First-principles data

At the r2SCAN level, interstitial H in zinc-blende GaP (F-43m) (charge -1) shows a distance from H to Ga (the nearest Ga) of 1.73 Å, a stretching force constant between H and Ga (the nearest Ga) of 3.6 eV/Å², a distance from H to Ga (the 2nd to 4th nearest Ga) of 2.36 Å, a stretching force constant between H and Ga (the 2nd to 4th nearest Ga) of -0.8 eV/Å², a distance from H to P (the 3 nearest P) of 2.77 Å and a stretching force constant between H and P (the 3 nearest P) of 1.6 eV/Å².